Formula & Case & Functional & Remark & Result \\
\hline
hydroxylated (0001) slab of wurtzite ZnO (bridging OH: 5.6 nm⁻²) & Cl atom (bonded to Zn of the surface) of reacted SiMe3Cl (split into C3H9Si (on O) and Cl (on Zn)), coverage 0.92 per nm² & r2SCAN ΔSCF on r2SCAN+rVV10 geometries & its lab check passed, but had no case like this; the slab has an unscreened polarization field; the slab's own field lowers the top's lines by roughly 0.2 eV against the substrate's; other products may be lower & Cl 2p3/2 core ionization energy (relative to the vacuum level of the surface with no adsorbate, calibrated using one experimental peak) 201.57 eV \\
a-Al$_2$O$_3$ between two TaN(001) contacts & N atom (bonded to 5 Ta at 2.18 to 2.29 Å; in the electrode's outer plane) in a stack & r²SCAN & one small model of the interface; the stack has a lower, rebuilt form & ground-state net Bader charge on the nitrogen atom -1.77 e \\